Formula	Space group	Method	Result
C7H7NO3S	P-1	r²SCAN+SOC	SOC-induced valence-band spin splitting 0.00 meV; linear-in-k valence-band spin-splitting parameter 0.00 eV Å; SOC-induced conduction-band spin splitting 0.00 meV; spin-splitting coefficient αCB 0.00 eV Å
CeLiCsTe3	P21/m	r²SCAN+SOC	SOC-induced valence-band spin splitting 0.00 meV; linear-in-k valence-band spin-splitting parameter 0.00 eV Å; SOC-induced conduction-band spin splitting 0.00 meV; spin-splitting coefficient αCB 0.00 eV Å
WOBr4	I4	r²SCAN+SOC	SOC-induced valence-band spin splitting 7 meV; linear-in-k valence-band spin-splitting parameter 0.11 eV Å; SOC-induced conduction-band spin splitting 15 meV; spin-splitting coefficient αCB 0.26 eV Å
BiScSe3	P21/m	r²SCAN+SOC	SOC-induced valence-band spin splitting 0.00 meV; linear-in-k valence-band spin-splitting parameter 0.00 eV Å; SOC-induced conduction-band spin splitting 0.00 meV; spin-splitting coefficient αCB 0.00 eV Å
Cr2CaO7	P21	r²SCAN+SOC	SOC-induced valence-band spin splitting 0.00 meV; SOC-induced conduction-band spin splitting 7 meV
CsAuI4O12	C2	r²SCAN+SOC	SOC-induced valence-band spin splitting 17 meV; SOC-induced conduction-band spin splitting 21 meV; spin-splitting coefficient αCB 0.09 eV Å
Zn4RbSb3O12	R3	r²SCAN+SOC	SOC-induced valence-band spin splitting 5 meV; SOC-induced conduction-band spin splitting 0.00 meV
GeH2I2	C2/m	r²SCAN+SOC	SOC-induced valence-band spin splitting 0.00 meV; linear-in-k valence-band spin-splitting parameter 0.00 eV Å; SOC-induced conduction-band spin splitting 0.00 meV; spin-splitting coefficient αCB 0.00 eV Å
Y4Te3Se4	C2/m	r²SCAN+SOC	SOC-induced valence-band spin splitting 0.00 meV; linear-in-k valence-band spin-splitting parameter 0.00 eV Å; SOC-induced conduction-band spin splitting 0.00 meV; spin-splitting coefficient αCB 0.00 eV Å
Ca2Te3O8	P-1	r²SCAN+SOC	SOC-induced valence-band spin splitting 0.00 meV; linear-in-k valence-band spin-splitting parameter 0.00 eV Å; SOC-induced conduction-band spin splitting 0.00 meV; spin-splitting coefficient αCB 0.00 eV Å
C3H13CaO11P	P21	r²SCAN+SOC	SOC-induced valence-band spin splitting 0.00 meV; SOC-induced conduction-band spin splitting 0.00 meV
Na3BP2	P21/c	r²SCAN+SOC	SOC-induced valence-band spin splitting 0.00 meV; linear-in-k valence-band spin-splitting parameter 0.00 eV Å; SOC-induced conduction-band spin splitting 0.00 meV; spin-splitting coefficient αCB 0.00 eV Å